{"formula": "SnSiO4", "sg": "P63mc, #186", "xc": "DFT-LDA", "remark": "doubtful: it includes the strain energy of another functional's geometry", "formation enthalpy [eV atom⁻¹]": -2.23}
{"formula": "FeRu", "sg": "Cmmm, #65", "xc": "DFT (PBE)", "formation enthalpy [eV atom⁻¹]": 0.26}
{"formula": "SrAg4AsBi", "sg": "R3m, #160", "xc": "DFT (PBE)", "remark": "doubtful: it includes the strain energy of another functional's geometry", "formation enthalpy [eV atom⁻¹]": -0.23}
{"formula": "tetragonal LaC2", "xc": "DFT (PBE)", "remark": "doubtful: it includes the strain energy of another functional's geometry", "formation enthalpy [eV atom⁻¹]": -0.24, "lab value": "formation enthalpy -17 kcal/mol (298 K)"}